Formula	Symmetry	Method	Lowest optical phonon at the zone centre (negative if imaginary) [cm⁻¹]
CsK3Se6	Cm, monoclinic	PET-MAD-S 1.6 (machine-learned potential)	43.11
GaAlN2	P3m1, trigonal	SevenNet-0 (machine-learned potential)	179.9